DFT results

Formula & System & Functional & Remark & Transition level above valence band of In0.5Ga0.5As (0/-2) [eV] \\
\hline
interstitial O near the interface of Al2O3 on cation-terminated In0.5Ga0.5As(001) & 3.0 Å into the In0.5Ga0.5As from interface 2, the lower cation-terminated (001) face of In0.5Ga0.5As against Al2O3, bonded to 1 As + 1 Ga at charge 0, bonded to 2 Al + 1 Ga at charge -2 & HISS & one site in one model; one charge is only metastable; its depth differs with its charge; the same calculation in HSE06 missed its lab check & 1.12 \\